Calculated properties

loellingite FeAs$_2$(010) deposited on hexagonal ZnO(11-20) / r2SCAN+rVV10 / work of separation 0.989 J/m² / shortest distance across 1.81 Å / interface dipole 0.340 eV
hexagonal Hf(0001) deposited on bcc W(110) / r2SCAN+rVV10 / work of separation 4.98 J/m² / shortest distance across 2.68 Å / contact potential -0.282 eV
cubic GeTe(100) deposited on orthorhombic Ba$_2$ZnAs$_2$(010) / r2SCAN+rVV10 / work of separation 0.759 J/m² / shortest distance across 2.56 Å / interface dipole 1.89 eV
cubic Gd$_2$O$_3$(110) deposited on tetragonal CuAlSe$_2$(110) / r2SCAN+rVV10 / work of separation 1.61 J/m² / shortest distance across 1.75 Å / interface dipole -3.03 eV